Computed values

crystal	space group	case	method	remark	result
amorphous indium-zinc oxide (2:1 In:Zn)	-	O atom (neighbours Zn at 2.16 Å (which has 5 O), In at 2.27 Å (6 O), In at 2.28 Å (5 O), In at 2.28 Å (5 O), In at 2.34 Å (5 O); 2.38 Å from the defect) at an O vacancy holding one H (charge +1; as H on metal; the missing O was bonded to 3 In; nearest metals In at 2.0 Å, In at 2.3 Å, In at 2.4 Å, In at 3.1 Å and In at 3.2 Å)	LAK on r2SCAN geometries	such values missed their lab check; a learned potential made the glass; the structure isn't a minimum in HSE06; the sign means little, as η is near 1	C_Q(¹⁷O) 1.69 MHz; EFG asymmetry parameter η 0.94
amorphous SiO2 with an OH coverage of 4.1 nm⁻²	-	etch step (*O)2Si(OH)2 + HF(g) + NH3(g) → (*O)2SiF(OH) + H2O(g) + NH3(g) (HF replacing OH, with NH3 as the proton's relay), initial d(Si–O) = 1.60, 1.63, 1.64, 1.64 Å at one Si site, 1.45 nm² supercell	rev-vdW-DF2//r2SCAN+rVV10	not checked against measurements; a proton is already shared or passed in the adsorbed state; one patch of a glass that a learned potential made; one site of one small amorphous model; the surface is metastable, as it has a lower form	co-adsorption energy of both molecules before reaction (negative if bound) -1.81 eV
non-crystalline Ga2O3	-	H atom (neighbours Ga at 1.54 Å (which has 3 O); nearest O at 2.86 and 2.87 Å) at an O vacancy holding one H (charge 0; as H on metal; the missing O was bonded to 3 Ga; nearest metals Ga at 1.6 Å, Ga at 1.8 Å, Ga at 2.3 Å, Ga at 3.3 Å and Ga at 3.7 Å)	LAK on r2SCAN geometries	a learned potential made the glass; this form is never the stable one in HSE06	s-orbital spin population in the atom's PAW sphere 0.026 electrons
polar orthorhombic (Pca21) HfO2 with Sr on 6.25% of the cation sites and compensating vacancies on 3.12% of the O sites	-	(111) film at +2% biaxial strain, one quasi-random Hf30Sr2O62 cell, uniform polarization reversal with the polar and spacer layers swapping roles	r2SCAN+rVV10	not checked against measurements; the polar phase is strongly distorted	polarization reversal barrier 50.6 meV per formula unit; energy of the polarization-reversed state with respect to the starting state, for a fixed dopant arrangement 36.7 meV per formula unit; P_s = ΔP/2 along the c axis 32.1 μC cm⁻²; out-of-plane spontaneous polarization 18.0 μC cm⁻²
monoclinic hafnium(IV) oxide	P2_1/c	titanium incorporated on the hafnium sublattice next to carbon incorporated on the oxygen sublattice, charge +1, spin 1/2, on the O site with 3 Hf at a mean 2.08 Å, about C1 symmetry, nucleus: Hf with 7 O at 2.02 to 2.34 Å, 3.12 Å from the atom with the most spin	DFT-HSE06	this charge is never the stable one	Voronoi spin population of the atom 0.014 electrons; s-orbital spin population in the atom's PAW sphere 0.001 electrons; p-orbital spin population in the atom's PAW sphere 0.001 electrons; d contribution to the site's PAW-sphere spin magnetisation 0.012 electrons
tetragonal zirconium trialuminide (ZrAl3)	I4/mmm	D0_23 structure	DFT-PBEsol	-	lattice parameter a 3.988 angstrom; c 17.178 angstrom
TS3 for Si–Ge bond cleavage in Si(GeH3)(OH)2-GeH3 (SiGe cluster model) by aqueous OH⁻	-	2 further explicit waters, etchant at 1 mol/L, associative path; at this point: H transfer	ωB97M-V/SMD//B3LYP-D4	-	IAO charge on the central Si atom 1.58 e; intrinsic atomic orbital (IAO) charge of the departing germanium -0.11 e
reaction Ru(CH2CHCHCH2)(PhEt)* → Ru(PhEt)* + CH2CHCHCH2* on Ru(10-15) precovered with 11.8 H per nm²	-	1.69 nm² cell, PhEt: ethylbenzene	optB88-vdW//rev-vdW-DF2	the same calculation in rev-vdW-DF2 missed its lab check on clean surfaces' barriers	E_TS relative to the gas-phase reactant -2.41 eV
the reaction Ti(N(CH3)2)4* → Ti(CH3NCH2)(N(CH3)2)3* + H* on Si/Ti-terminated C54-TiSi2(131) (axes a < b < c)	-	-	r2SCAN+rVV10//rev-vdW-DF2	this method puts whole depositions too far uphill	energy change of the surface reaction, each species adsorbed on its own -0.29 eV
GaN (10-10) surface, otherwise clean	-	reaction NH3(g) + CH3* → NH2* + CH4(g) (exchange with a surface group; the molecule's H atom bonds to the surface group's C atom, and the rest of the molecule stays on the surface) at a surface Sc atom next to N, H on an adjacent N, 1.32 nm² surface cell	r2SCAN+rVV10	-	zero-point vibrational energy (ZPVE) correction to the barrier height, measured from the adsorbed state -0.11 eV; ΔZPE of the transition state relative to the separated reactants 0.03 eV; zero-point correction to E_ads before reaction 0.14 eV; ZPE contribution to the overall reaction energy, with reactants and products both at infinite separation 0.10 eV
rutile titanium(IV) oxide	P4_2/mnm	ruthenium incorporated on the titanium sublattice, charge -1, spin 1/2, about D2h symmetry, nucleus: O with 2 Ti at 1.93 to 1.94 Å and 1 Ru at 2.00 Å, 2.0 Å from the atom with the most spin, mean of 2 alike	r2SCAN on HSE06 geometries	-	eQV_zz/h at the ¹⁷O nucleus -2.93 MHz; Voronoi spin population of the atom 0.046 electrons
adsorbed Si3H8 reacting with adsorbed Cl to give adsorbed SiH3SiH2SiH2 plus adsorbed HCl on the Si-terminated (111) surface of CoSi2 precovered with 9.0 Cl per nm²	-	supercell area of 1.12 nm²	optB88-vdW//rev-vdW-DF2	not checked against measurements; the surface itself rearranges; the layer rearranges into a higher form than its reference, and a lower one may exist; may include a further rebuilding of the surface	energy change of the surface reaction, each species adsorbed on its own 0.92 eV
H abstraction from CH3CH(CH3)OH* forming CH3C(CH3)OH* and H* on Rh(111) functionalized with 1.9 acac per nm²	-	1.57 nm² cell, acac: acetylacetonate	harmonic transition-state theory on RPBE//rev-vdW-DF2	the barrier may be too high, as the path starts above the reactants' lowest state; may be too fast, as any rise to the separated fragments isn't counted; the reactant is unbound in this method, so this means little	decadic logarithm of the forward rate coefficient in s⁻¹ at 200 °C -0.3; decadic logarithm of the forward rate coefficient in s⁻¹ at 300 °C 2.0; decadic logarithm of the forward rate coefficient in s⁻¹ at 400 °C 3.6
non-crystalline In–Ga–Zn oxide with [In]:[Ga]:[Zn] = 3:1:1	-	O vacancy holding one H (charge 0; as H on metal; the missing O was bonded to 1 In and 3 Zn; nearest metals Zn at 2.0 Å, Zn at 2.0 Å, In at 2.2 Å, Zn at 2.8 Å and In at 3.0 Å)	HSE06 on r2SCAN geometries	not checked against measurements; a learned potential made the glass; it may ionize in a larger cell; this form is never the stable one in HSE06	rms EPR linewidth ΔB_rms (whole pattern, In, Ga and H hyperfine structure) 338.5 mT; standard deviation of the full EPR spectrum due to In, Ga and H hyperfine splittings excluding the largest-contributing nucleus 235.6 mT; spin-density participation ratio normalised to a cell of about 170 atoms 0.052
β-trisilicon tetranitride	-	oxygen interstitial next to phosphorus incorporated on the silicon sublattice, total magnetization (μB): 0 for q = +1, 1 for q = 0, metastable minimum for q = +1	DFT-HSE06	it has rearranged away from the named sites; the pair isn't bound at some charges; such energies were too low in their lab check	E_em^vert (e⁻ capture, initial q = +1) 1.30 eV; vertical photoionization energy for hole emission from charge state +1 4.46 eV
gallium mononitride (GaN)	-	iron incorporated on the gallium sublattice next to boron incorporated on the gallium sublattice, charge 0, spin 5/2, about C1 symmetry, nucleus: B with 4 N at 1.65 to 1.68 Å, part of the defect, 3.12 Å from the atom with the most spin	DD-PBE0 on HSE06 geometries	-	isotropic component of the boron-11 hyperfine interaction 1.13 MHz; ¹¹B anisotropic hyperfine constant b (A∥ = a + 2b) 0.83 MHz; boron-11 quadrupole coupling constant (QCC) 0.13 MHz; Voronoi spin population of the atom 0.010 electrons